DFT results

When a Ga atom (bonded to 4 O; 3.88 Å from the defect) at an O vacancy holding one H (charge +1; as H on metal; the missing O was bonded to 2 Ga and 1 Zn; nearest metals Zn at 2.0 Å, Ga at 2.5 Å, Ga at 3.3 Å, In at 3.6 Å and In at 3.7 Å) in low-density amorphous InGaZnO4 (4.75 g/cm³) is calculated with HSE06 on r2SCAN geometries (remark: such values missed their lab check; a learned potential made the glass; includes a lasting rearrangement of the glass; the sign means little, as η is near 1), the NQCC C_Q for Ga-71 is 22.1 MHz.